Calculated properties

compound & symmetry & lab value & method & result \\
\hline
Y3PdGa3 & C2/m & - & r²SCAN & Y 4d contribution to N(EF) in states per eV per Y atom 0.66; Pd 4d contribution to N(EF) in states per eV per Pd atom 0.19; Ga 4s contribution to N(EF) in states per eV per Ga atom 0.015; Ga 4p contribution to N(EF) in states per eV per Ga atom 0.34 \\
PtS2 & P21/c & PtS2 (P-3m1): formation enthalpy -108.8 kJ/mol & r²SCAN+rVV10 & enthalpy of formation -0.38 eV/atom \\
Cs2HgI & Cmcm, orthorhombic & - & r²SCAN+rVV10 & occupation n_5p per Cs atom 6.0; occupied Cs 5p band centre relative to EF -10.73 eV; occupation n_5d per Hg atom 10; occupied Hg 5d band centre relative to EF -7.74 eV; occupation n_5p per I atom 5.8; occupied I 5p band centre relative to EF -4.19 eV \\
K3Tl3NiF8 & R-3m & - & r²SCAN+U & magnetization M 0.13 μ_B/atom \\